## gaseous AlBr3, name: aluminium tribromide
ωB97M-V//ωB97X-D3(BJ) results
Al 3s character of the excess-electron orbital in the relaxed anion: 36 %
Br 4p character of the excess-electron orbital in the relaxed anion: 29 %
Al 3p character of the excess-electron orbital in the relaxed anion: 26 %
residual weight of the relaxed anion's extra-electron orbital after projecting out the occupied free-atom shells: 8 %
root-mean-square radius of the excess electron's orbital at the optimized anion geometry: 2.2 Å

## gaseous Al(vinyl)Cl, name: chloro(vinyl)aluminium
ωB97M-V//ωB97X-D3(BJ) results
Al 3s character of the excess-electron orbital in the relaxed anion: 42 %
Al 3p character of the excess-electron orbital in the relaxed anion: 30 %
C 2p character of the excess-electron orbital in the relaxed anion: 9 %
Cl 3p character of the excess-electron orbital in the relaxed anion: 7 %
residual weight of the relaxed anion's extra-electron orbital after projecting out the occupied free-atom shells: 6 %
root-mean-square radius of the excess electron's orbital at the optimized anion geometry: 2.0 Å

## gaseous AlCl2(NHMe), name: dichloro(methylamido)aluminium
ωB97M-V//ωB97X-D3(BJ) results
Al 3s character of the excess-electron orbital in the relaxed anion: 34 %
Al 3p character of the excess-electron orbital in the relaxed anion: 30 %
Cl 3p character of the excess-electron orbital in the relaxed anion: 14 %
N 2p character of the excess-electron orbital in the relaxed anion: 9 %
residual weight of the relaxed anion's extra-electron orbital after projecting out the occupied free-atom shells: 10 %
root-mean-square radius of the excess electron's orbital at the optimized anion geometry: 2.1 Å

## gaseous AlBrI, name: bromoiodoaluminium
ωB97M-V//ωB97X-D3(BJ) results
Al 3s character of the excess-electron orbital in the relaxed anion: 45 %
I 5p character of the excess-electron orbital in the relaxed anion: 21 %
Al 3p character of the excess-electron orbital in the relaxed anion: 17 %
Br 4p character of the excess-electron orbital in the relaxed anion: 13 %
root-mean-square radius of the excess electron's orbital at the optimized anion geometry: 2.3 Å

## gaseous Al(CF3)2, name: bis(trifluoromethyl)aluminium
ωB97M-V//ωB97X-D3(BJ) results
Al 3s character of the excess-electron orbital in the relaxed anion: 43 %
Al 3p character of the excess-electron orbital in the relaxed anion: 36 %
C 2p character of the excess-electron orbital in the relaxed anion: 6 %
F 2p character of the excess-electron orbital in the relaxed anion: 6 %
C 2s character of the excess-electron orbital in the relaxed anion: 5 %
residual weight of the relaxed anion's extra-electron orbital after projecting out the occupied free-atom shells: 5 %